When CaPdF₄ [I4/mcm, No. 140] is calculated with HSE06, the calculated least direct gap is 3.44 eV. We ran r2SCAN on the (110) surface of Mn5FeCo6 [Cmmm] and found that its work function is 4.0 eV. We ran r2SCAN on MnCoRu₁₄ [P4/mmm, No. 123] and found that its largest atomic moment is 3.22 μB, its magnetisation is 0.00 T, its size of the spin polarisation at Fermi level is 0.00 % and its lead of parallel spins over the best other order is -14 meV per magnetic atom. We ran r²SCAN+rVV10 on the (201) surface plane of RaNbO₂N [P4/mmm, No. 123] and found that its ionization energy is 4.4 eV. When TlAsO₃ [R3̄, No. 148] is calculated with r2SCAN, the energy of formation is -1.3 eV/atom. We ran r2SCAN on TiTa₆W₅ [P2/m, No. 10] and found that its density is 16.80 g/cm³, its energy above competing phases is 33 meV/atom, its cohesive energy is 7.75 eV/atom and its states at Fermi level is 0.87 per eV per atom. When ZrBi [P6₃/mmc, No. 194] is calculated with r2SCAN, the density is 9.30 g/cm³, the energy above competing phases is 85 meV/atom, the cohesive energy is 4.38 eV/atom and the states at Fermi level is 0.49 per eV per atom. We ran r²SCAN, against HSE06's band edges on the Pt_Bi defect in Bi₄V₂O₁₁ [P2₁/c, No. 14] and found that its defect's donor level, below the conduction-band bottom is 1.84 eV, its defect's acceptor level, above the valence-band top is 1.80 eV and its defect's deepest level, from the nearer band edge is 1.75 eV.